DFT results

[HSE12s] Mg2HfPd9 in P4/mmm: density of states within about 0.4 eV of the Fermi level = 0.500 states/eV per atom